formula & symmetry & system & theory & remark & result \\
\hline
bare (001) surface of monoclinic HfO$_2$ & - & surface Hf atom (bonded to 4 O, and to Cl of the adsorbate; 0.9 Å below the adsorbate-free surface's top heavy atom) beside intact adsorbed SiMe3Cl, adsorbed at a surface density of 0.95 × 10¹⁴ per cm² & HSE06 ΔSCF on r2SCAN+rVV10 geometries & its lab check passed, but had no case like this; the surface is metastable, as it has a lower form; at best metastable, as a reacted form is lower; a bond of the surface opens; less sure for a transition metal in a compound & core-level Hf 4f7/2 binding-energy shift (relative to the substrate's own line) 0.28 eV \\
h-BN & No. 194 & beryllium at the boron position paired with beryllium at the boron position (BeB–BeB), at the measured lattice, charge 0, spin 1, about C1 symmetry, nucleus: N with 2 B at 1.42 to 1.43 Å and 1 Be at 1.60 Å, 2.54 Å from the atom with the most spin & HSE06 & - & net p spin on the atom (in its PAW sphere) 0.109 electrons \\